DFT results

Calculations on Sc5YN6 (space group C2/m, monoclinic) with PET-OMat-S (machine-learned potential) yield a lowest Γ-point phonon frequency excluding acoustic modes (imaginary reported as negative) of 160.3 cm⁻¹.
Calculations on the (0001) surface of Cs (space group P63/mmc) (4.4 Å film) with DFT-LDA yield a DOS within ~0.2 eV of E_F of 0.917 states/eV per atom.
With rev-vdW-DF2, we obtain for the Al2CuCo(110) surface (space group P4/mmm, tetragonal) (t_film = 8.0 Å) a DOS within ~0.2 eV of E_F of 0.539 states/eV per atom, a spin polarisation in the vicinity of the Fermi level of -2.74 % and a highest spin moment of any atom of 0.164 μB.
Calculations on the (100) surface of IrCoGeSi (space group P21) (18.8 Å film) with DFT (r2SCAN) yield a specific surface energy of 1.27 J m⁻².
Calculations on Al_{In} in Zr2InScN4 (space group R3m, rhombohedral) (sublattice concentration 1/4) with DFT (r2SCAN) yield a DOS within ~0.4 eV of E_F of 0.194 states/eV per atom.
Calculations on neutral N_{i} in φ-In2Ag (space group I4/mcm, tetragonal) (24-atom cell, Ag-rich growth conditions) with DFT (PBEsol) (remark: doubtful: it includes the strain energy of another functional's geometry) yield an E_f of 1.12 eV.
Calculations on PbSn4S3Te2 (space group R3m, rhombohedral) with PW91 (remark: doubtful: it includes the strain energy of another functional's geometry) yield a formation energy of -0.44 eV atom⁻¹.
With DFT-LDA, we obtain for neutral V_{N} (site 1 of 8) in Sc3In4GaBAl3N12 (space group P3, trigonal) (supercell size: 24 atoms, reference: pure elements) an E_f of 4.37 eV.
With DFT (PBEsol), we obtain for neutral V_{Si} in ordered Ge1.5Si1.5N4 (space group R3, rhombohedral) (supercell size: 28 atoms, reference: pure elements) an E_f of 10.38 eV.
Calculations on the ordered CsCl0.5Br0.5(10-10) surface (space group R-3m, rhombohedral) (t_film = 8.9 Å) with DFT (PBE) yield a specific surface energy of 0.22 J m⁻².
Calculations on the TaZrCN(11-20) surface (space group P3m1, trigonal) (t_film = 6.3 Å) with MACE-MPA-0 (machine-learned potential) yield a specific surface energy of 2.51 J m⁻².
With DFT-LDA, we obtain for the Zr3Si(110) surface (space group P42/n, tetragonal) (t_film = 7.7 Å) a vacuum work function of 3.67 eV.
Calculations on Ge_{Ga} (site 2 of 3) in ordered Ga0.375Al0.625As (space group P3m1, trigonal) (sublattice concentration 1/9) with MS2 (remark: doubtful) yield a net μ_spin per cell of 0.242 μB and a highest spin moment of any atom of 0.027 μB.
With DFT (PBE), we obtain for PtCoRuMoSi8 (space group P2/m, monoclinic) a DOS within ~0.4 eV of E_F of 0.426 states/eV per atom.
Calculations on TiZrBa2O6 (space group P4mm, tetragonal) with DFT (PBEsol) yield a formation energy of -3.31 eV atom⁻¹.
Calculations on PtBaSb (space group P-6m2, hexagonal) with revPBE (remark: doubtful) yield a DOS within ~0.4 eV of E_F of 0.536 states/eV per atom.
With DFT (PBEsol), we obtain for Cl_{Se} in SnSiS2Se2 (space group C2, monoclinic) (10% Cl substitution) a theoretical largest energy gap near the Fermi level of 0.901 eV and a theoretical HOMO-LUMO energy gap ΔE_HL of 0.147 eV.
Calculations on Hf_{Sn} in a sheet of Sn2TiS6 (sublattice concentration 1/6) with DFT (PBE) (remark: doubtful: the cells may differ in a second way, such as a distortion that only some of them made, so their differences needn't come from the stated change) yield a theoretical largest energy gap near the Fermi level of 0.731 eV and a theoretical HOMO-LUMO energy gap ΔE_HL of 0.731 eV.
With DFT (PBE), we obtain for the ordered TiSi0.5Ge0.5(100) surface (space group C2/m, monoclinic) (t_film = 4.3 Å) a vacuum work function of 3.64 eV.
Calculations on Si7Ge (space group R3) with GFN1-xTB (tight binding) yield a DOS within ~0.4 eV of E_F of 0.213 states/eV per atom.
With DFT (PBEsol), we obtain for a slab cut parallel to the (11-20) plane of WZrC2 (thickness t ≈ 9 Å (ordered-cell indices), Ta substitution at the outermost W sites) a vacuum work function of 3.70 eV.
With DFT (PBE), we obtain for a neutral Te vacancy in Zn4TeSe3 (space group P-43m) (32-atom cell) an average outward breathing displacement of the defect's nearest neighbours of -0.215 Å and a maximum host-atom displacement of 0.872 Å.
Calculations on neutral Cu_{i} in ordered Ge0.4Si0.6 (space group P-1, triclinic) (30-atom simulation cell) with DFT (PBEsol) yield a theoretical HOMO-LUMO energy gap ΔE_HL of 0.000 eV.
Calculations on a two-dimensional (2D) nanosheet of Sn3S5Se (space group R3, rhombohedral) (thickness of 3 layers) with DFT (PBE) (remark: doubtful) yield an ionization potential of 6.64 eV.
Calculations on the AuPt(11-20) surface (space group P-6m2, hexagonal) (t_film = 5.6 Å) with EAM (force field) yield a specific surface energy of 1.57 J m⁻².
With rVV10, we obtain for neutral Sb_{Ge} in GeBi2Sb2Te7 (space group P3m1, trigonal) (supercell size: 48 atoms, reference: pure elements) an E_f of 0.51 eV.
Calculations on Na2Li4InSb (space group R-3m) with MACE-MPA-0 (machine-learned potential) yield a lowest Γ-point phonon frequency excluding acoustic modes (imaginary reported as negative) of 62.47 cm⁻¹.
Calculations on the ordered Hf0.5Zr0.5O2(010) surface (space group Pc, monoclinic) (t_film = 15.1 Å) with SCAN yield an E_vac − E_CBM of 3.48 eV.
Calculations on Ga4CdAs4S (space group R3m, rhombohedral) with DFT (r2SCAN) yield a lattice constant a of 4.021 Å, a c-axis lattice parameter of 49.76 Å, a density ρ of 5.171 g/cm³, an average distance from each atom to its closest neighbor of 2.437 Å and a shortest interatomic distance of 2.304 Å.
With HSE06@PBE, we obtain for the (100) surface of InGa2N3 (space group Cmc21) (9.9 Å film) an E_vac − E_CBM of 4.52 eV.
Calculations on Ti2ZrMo2N5 (space group C2/m, monoclinic) with PET-OMAD-S (machine-learned potential) yield a shear modulus (VRH average) of 79.50 GPa, a Hill Young's modulus E_H of 217.5 GPa, a highest Gamma-point phonon wavenumber of the calculated cell of 660.8 cm⁻¹, a Poisson's ratio (Voigt–Reuss–Hill average) of 0.368, a longitudinal sound velocity v_l (polycrystalline) of 7.185 km/s and a polycrystalline shear wave velocity of 3.281 km/s.
Calculations on As substituting for Se (site 2 of 2) in Se (space group C2) (under +2% of biaxial strain in the (11-20) plane, 1 in 24) with DFT (PBEsol) yield a theoretical HOMO-LUMO energy gap ΔE_HL of 0.000 eV.